We ran DFT (r2SCAN) on CePu2O6 (P-3m1) and found that its ΔEf is -3.63 eV atom⁻¹.
We ran DFT (r2SCAN) on GaCuY (P-6m2) and found that its ⟨V_Bader⟩(Y) is 15.7 Å³, its ⟨V_Bader⟩(Cu) is 19.6 Å³ and its ⟨V_Bader⟩(Ga) is 22.2 Å³.
When Mo2AmCsO8 (Pccm) is calculated with DFT (r2SCAN), the nearest-neighbour bond length d(Mo–O) is 1.72 angstrom, the nearest-neighbour bond length d(Am–O) is 2.37 angstrom and the nearest-neighbour bond length d(Cs–O) is 3.12 angstrom.
We ran DFT (r2SCAN) on Ta2Ti4C3S3 (C2/c) and found that its ρλ along the worst axis is 25.5 ×10⁻¹⁶ Ω m².
When Mg5Rh6Bi (Cmmm) is calculated with DFT (r2SCAN), the ε′(633 nm) is -4.2 and the imaginary permittivity ε″ at 633 nm is 18.
We ran r²SCAN+U on RbK3Mn2F12 (P-4m2) and found that its nearest-neighbour bond length d(Mn–F) is 1.81 angstrom, its nearest-neighbour bond length d(K–F) is 2.87 angstrom and its nearest-neighbour bond length d(Rb–F) is 2.92 angstrom.
We ran r²SCAN shifted to the HSE06 gap on Cu2PdO4 (P-1) and found that its computed excess of the optical onset over the energy gap is 0.38 eV, its direct-transition absorption onset at α = 10 × 10⁴ cm⁻¹ is 1.75 eV, its absorption coefficient at 589 nm from direct transitions is 30 per μm and its photovoltaic efficiency limit of a 0.5 μm film from direct optical transitions is 21.5 %.
When Na3PdCr2S6 (C2/m) is calculated with DFT (r2SCAN), the spacing between the uppermost valence band and the next one of like spin is 0.86 eV.
When In5La9S21 (R3) is calculated with DFT (r2SCAN), the average volume per atom is 24.8 Å^3/atom.
When CrCoNiO4 (P4122) is calculated with r²SCAN+U, the electron effective mass is 5.40 m_0.
When In2BaTe4 (Cccm) is calculated with r²SCAN+rVV10, the elastic modulus c11 is 56.8 GPa, the elastic modulus c12 is 14.8 GPa, the elastic modulus c13 is 12.6 GPa, the elastic modulus c22 is 41.0 GPa, the elastic modulus c23 is 11.8 GPa and the elastic modulus c33 is 40.7 GPa.
We ran DFT (r2SCAN) on FeIr4Zn2Ge (P4/mmm) and found that its free-carrier plasma energy without interband screening is 4.57 eV, its lowest unscreened intraband plasma energy over electric-field directions is 4.09 eV, its lowest plasmon energy is 20.19 eV, its solar absorptance at zero transmittance is 46 %, its visible light transmittance of a 10 nm film is 20 % and its hyperbolic bandwidth is 0.00 eV.
We ran DFT (r2SCAN) on Zn2La3Ge4 (C2/m) and found that its number of electrons in occupied 5d states per La atom is 2.3, its mean energy of the filled lanthanum 5d states measured from the Fermi level is -2.10 eV, its number of electrons in occupied 4f states per La atom is 0.1, its mean energy of the filled lanthanum 4f states measured from the Fermi level is -1.87 eV, its number of electrons in occupied 3d states per Zn atom is 9.9 and its mean energy of the filled zinc 3d states measured from the Fermi level is -7.85 eV.
When TiPTe (Immm) is calculated with DFT (r2SCAN), the N(EF) is 0.096 per eV per atom.
We ran DFT (r2SCAN) on Sn5PtCa3 (P-62m) and found that its ΔEf is -0.65 eV atom⁻¹.
When TlNa3Cl6 (C2) is calculated with r²SCAN+rVV10 shifted to the HSE06 gap, the long-wavelength refractive index is 1.74, the optical permittivity ε_opt is 3.03, the index of refraction at 589 nm is 1.79, the birefringence in the long-wavelength limit is 0.016, the Δn(589 nm) is 0.017 and the Abbe's number is 21.
When C2H3N3OS (P-1) is calculated with DFT (r2SCAN), the r2SCAN Eg w/o SOC is 3.56 eV.
We ran DFT (r2SCAN) on RhZn7 (Fm-3m) and found that its average volume per atom is 13.7 Å^3/atom.
When Na4EuSi2Se6 (C2) is calculated with r²SCAN+rVV10, the VBM offset between the two spin channels is 2.27 eV and the conduction band edge splitting ΔEc between spin channels is 0.22 eV.
We ran r²SCAN + SOC on ordered Mg0.5Hg0.5S (Cm) and found that its valence-band spin splitting Δv is 23 meV, its conduction-band spin splitting is 0.00 meV and its spin-splitting coefficient α for conduction electrons is 0.14 eV Å.
We ran r²SCAN+U on VZrSi2O7 (C2) and found that its average volume per atom is 11.7 Å^3/atom.
We ran DFT (r2SCAN) on Fe8Mo3Hf (P3m1) and found that its ⟨V_Bader⟩(Hf) is 13.1 Å³, its ⟨V_Bader⟩(Mo) is 16.4 Å³ and its ⟨V_Bader⟩(Fe) is 12.4 Å³.
When Al2Zn3Ag (Pmc21) is calculated with DFT (r2SCAN), the computed bandgap is 0.00 eV.
When AgPd3La2Ge4 (P-4m2) is calculated with DFT (r2SCAN), the La-site Vzz is 3.78 ×10²¹ V/m², the La-site field-gradient asymmetry parameter is 0.37, the modulus of the lanthanum nuclear quadrupole coupling e²Qq/h is 18.8 MHz, the highest La NQR frequency is 3.98 MHz, the Ag-site Vzz is -0.71 ×10²¹ V/m² and the Ag-site field-gradient asymmetry parameter is 0.00.
When NpCaNa2O4 (P2/m) is calculated with r²SCAN+U, the μ_Np is 2.57 Bohr magnetons.
We ran DFT (r2SCAN) on KSn2As3O12 (R-3c) and found that its ⟨V_Bader⟩(K) is 21.0 Å³, its ⟨V_Bader⟩(Sn) is 9.6 Å³, its ⟨V_Bader⟩(As) is 7.8 Å³ and its ⟨V_Bader⟩(O) is 17.1 Å³.
We ran DFT (r2SCAN) on WZn2AgO6 (P21/c) and found that its electron effective mass is 1.50 m_0.
We ran hybrid DFT (HSE06) on cupric selenite (P21/c) and found that its computed smallest direct gap is 3.64 eV.
We ran DFT (r2SCAN) on BaAuGa3 (I4mm) and found that its average volume per atom is 22.6 Å^3/atom.
When ordered SrAuSb0.5As0.5 (P-6m2) is calculated with r²SCAN+rVV10, the computed bandgap is 0.00 eV.
When Au3PtTi8 (P4/mmm) is calculated with DFT (r2SCAN), the ⟨V_Bader⟩(Ti) is 12.9 Å³, the ⟨V_Bader⟩(Pt) is 22.8 Å³ and the ⟨V_Bader⟩(Au) is 23.6 Å³.
We ran r²SCAN+rVV10 on KTlAgI3 (P21/m) and found that its computed minimum direct band gap with spin-orbit coupling is 2.62 eV.